Relaxed structures from a DFT study of the recoil ejection of AlF2 from the surface of fluorinated α-Al2O3(0001), with 15.3 bridging F per nm², then modified (O replaced by 2 F: 1.5 per nm²)

They can include metastable forms, forms that only their symmetry keeps from distorting, and reference structures, such as a clean host or a free molecule. Many lattices were held, and may come from another functional. Learned potentials proposed many of the starting structures, and made any amorphous part.

A slab (42 Al, 46 F and 40 O atoms), relaxed in r2SCAN with the first 28 atoms held:
128
Lattice="12.5758 0 0 -6.2879 10.891 0 0 0 22.8" pbc="T T F"
F 10.91 0.639 2
F 1.387 1.123 2
F 3.873 1.349 2
F 6.419 2.195 2
F 9.472 2.679 2
F -0.618 2.905 2
F 1.928 3.751 2
F 4.981 4.235 2
F 7.466 4.461 2
F -2.563 5.307 2
F 0.489 5.791 2
F 2.975 6.017 2
F 5.521 6.863 2
F -4.002 7.347 2
F -1.516 7.573 2
F 1.03 8.419 2
F 4.082 8.903 2
F 6.568 9.129 2
F -3.462 9.975 2
F -0.409 10.459 2
F 2.077 10.684 2
Al 5.391 1.038 2.824
Al 0.899 2.593 2.824
Al 8.984 4.149 2.824
Al 4.492 5.705 2.824
Al 0.001 7.261 2.824
Al -4.491 8.817 2.824
Al 3.594 10.373 2.824
Al 2.697 0.509 3.144
Al 10.778 2.067 3.149
Al 1.796 5.19 3.147
Al -2.687 6.745 3.148
Al 5.387 8.311 3.138
Al 0.898 9.858 3.145
Al 6.298 3.623 3.164
O 6.776 0.547 4.033
O 4.271 0.093 4.072
O 9.606 0.93 4.071
O -0.21 1.634 4.068
O 2.275 2.093 4.06
O 5.104 2.503 4.076
O 7.892 3.199 4.075
O 10.39 3.672 4.058
O 0.636 4.033 4.07
O 3.396 4.74 4.072
O 5.892 5.225 4.097
O 8.708 5.593 4.065
O -1.106 6.297 4.061
O 1.393 6.777 4.061
O 4.22 7.149 4.064
O 6.963 7.87 4.056
O -3.106 8.337 4.07
O -0.277 8.699 4.064
O 2.489 9.405 4.052
O 4.985 9.891 4.062
O -4.769 10.258 4.067
Al 3.551 3.075 4.849
Al 0 0.001 4.888
Al 8.06 1.527 4.922
Al -0.877 4.675 4.889
Al 7.207 6.279 4.855
Al 2.682 7.795 4.886
Al -1.787 9.355 4.889
Al 0.891 2.588 5.438
Al 9.051 4.104 5.373
Al 4.488 5.764 5.378
Al -0.003 7.271 5.427
Al -4.479 8.824 5.436
Al 3.601 10.373 5.43
Al 5.441 1.062 5.458
O 8.396 0.084 6.236
O 11.203 0.48 6.244
O 1.125 0.96 6.249
O 6.765 1.957 6.193
O 2.241 3.585 6.232
F 4.643 4.13 6.216
F 7.554 4.812 6.184
O -2.285 5.144 6.229
O 0.217 5.627 6.235
O 2.982 6.331 6.228
O 8.27 7.16 6.234
O -1.529 7.885 6.239
O 1.317 8.259 6.237
O 3.827 8.722 6.235
O 6.57 9.435 6.248
O -3.182 9.826 6.248
O -0.689 10.284 6.235
O 3.921 1.724 6.286
O 9.199 2.556 6.275
O -0.619 3.222 6.251
O 5.816 6.637 6.266
Al 1.806 5.184 7.145
Al -2.711 6.733 7.15
Al 2.702 0.52 7.181
Al 10.751 2.062 7.193
Al 5.399 8.29 7.179
Al 0.922 9.889 7.168
Al 7.987 1.671 7.487
Al 3.643 3.092 7.538
Al -0.892 4.661 7.484
Al 7.116 6.149 7.55
Al 2.696 7.786 7.48
Al -1.783 9.326 7.485
Al 6.287 10.889 7.486
F 7.044 0.415 8.299
F 9.546 1.258 8.29
F -0.504 1.456 8.325
F 2.553 1.959 8.318
F -1.908 3.512 8.331
F 0.641 4.352 8.298
F 3.146 4.608 8.265
F 8.685 5.844 8.265
F -1.4 6.13 8.302
F 1.675 6.613 8.297
F 4.215 7.451 8.304
F 6.693 7.662 8.322
F -2.838 8.164 8.297
F -0.266 9.019 8.303
F 2.216 9.245 8.315
F 5.269 9.721 8.317
F -4.772 10.58 8.317
F -2.282 10.801 8.313
F 6.189 4.978 8.39
F 4.982 2.9 8.629
F 7.68 3.026 8.582
Al 6.346 3.47 9.697
F 6.343 2.055 10.569
F 6.48 4.698 10.798
